Formula; System; Theory; Remark; Result
clean Si(001)-(2×1) under +3.0% biaxial strain; reaction In (adatom) + Si (top layer) → In (top layer) + Si (adatom) (incorporation of an adatom), 2.51 nm² cell; r2SCAN+rVV10; "a bare dimer is flat rather than buckled in some state; on this stretched face a flat dimer may be lower"; "bond length averaged over the In adatom's bonds to the host lattice 2.94 Å; average In–host bond length for In in the top layer 2.58 Å"
clean Sb-terminated Si(001)-(2×1); neutral In atom on Si's site, 2.36 nm² cell; r2SCAN+rVV10; -; "⟨d(In–host)⟩ for In in atomic layer 2 2.70 Å; mean length of the In atom's bonds to the host (in the third atomic layer (between the dimer rows)) 2.57 Å; mean length of the In atom's bonds to the host (in the fourth atomic layer (between the dimer rows)) 2.56 Å; mean length of the In atom's bonds to the host (in the fourth atomic layer (under a dimer row)) 2.52 Å; mean In-host bond distance (In in the 6th atomic layer) 2.54 Å; mean length of the In atom's bonds to the host (in the ninth atomic layer) 2.53 Å"
clean Ge-terminated Si(001)-(2×1); neutral In atom on Si's site, 2.36 nm² cell; r2SCAN+rVV10; includes a rearrangement of the surface; mean length of the In atom's bonds to the host (in the fourth atomic layer (under a dimer row)) 2.61 Å
clean GaN(0001)-2×2 with Ga adatoms, strained by +3.0% in its plane; neutral In atom on Ga's site, 1.11 nm² cell; r2SCAN+rVV10; -; "mean length of the In atom's bonds to the host (in an adatom's place) 2.65 Å; mean length of the In atom's bonds to the host (in the top atomic layer (a site that bears an adatom)) 2.37 Å; mean length of the In atom's bonds to the host (in the top atomic layer (a threefold site)) 2.15 Å; mean distance from In in the third atomic layer to its bonded host neighbours 2.16 Å; mean length of the In atom's bonds to the host (in the fifth atomic layer) 2.15 Å"
clean As-terminated Si(001)-(2×1); reaction In (adatom) + As (top layer) → In (top layer) + As (adatom) (incorporation of an adatom), 2.36 nm² cell; r2SCAN+rVV10; -; "bond length averaged over the In adatom's bonds to the host lattice 2.92 Å; average In–host bond length for In in the top layer 2.70 Å"
clean (101̄0) face of AlN; neutral In atom on Al's site, 1.23 nm² cell; r2SCAN+rVV10; -; "average distance from the indium atom in the uppermost atomic layer to the host atoms bonded to it 2.08 Å; ⟨d(In–host)⟩ for In in atomic layer 2 2.11 Å; mean distance from In in the third atomic layer to its bonded host neighbours 2.12 Å; mean length of the In atom's bonds to the host (in the fourth atomic layer) 2.10 Å; mean In-host bond distance (In in the 6th atomic layer) 2.09 Å"